Compound, Symmetry, Functional, States at Fermi level with spin-orbit coupling [per eV per atom]
Ba2IrCuAl4, Amm2, r²SCAN, 0.52
Fe1 O4 Sn1 Zn1, Imma, r²SCAN, 0.18
MgZnBi, C2/m, r2SCAN+rVV10, 0.21
Te2 Y1, P4/nmm, r2SCAN+rVV10, 0.16
6H-Ba3FeIr2O9, -, r²SCAN, 0.31
Pd2 Te3, R-3m, r2SCAN+rVV10, 0.52
BiNi2SnO6, R3, r²SCAN, 0.06